monoclinic ordered Ba0.5Ca0.5Si2 (#10) by WC -> formation energy -0.45 eV per atom
tetragonal titanium tin selenide (TiSnSe4) (#119) by MACE-MPA-0 (machine-learned potential) -> formation energy -0.50 eV per atom
titanium tin sulfide (TiSnS4), two-dimensional (2D) nanosheet by PBE -> formation energy -0.78 eV per atom
rhombohedral lithium niobium bismuth oxide (Li2NbBiO6) (#146) by PBE (remark: doubtful: it includes the strain energy of another functional's geometry) -> formation energy -1.78 eV per atom
RuFe3Pb4 (R3) by PBEsol -> formation energy 0.51 eV per atom
hexagonal germanium monotelluride (#194) by optB88-vdW -> formation energy -0.06 eV per atom [experiment: GeTe (R3m): formation enthalpy -33.5 kJ/mol]
tetragonal ytterbium titanium tungsten oxide (YbTiWO6) (#99) by r2SCAN -> formation energy -2.95 eV per atom
Ti4Ge3C (P-43m) by LAK (remark: doubtful: it includes the strain energy of another functional's geometry) -> formation energy 0.31 eV per atom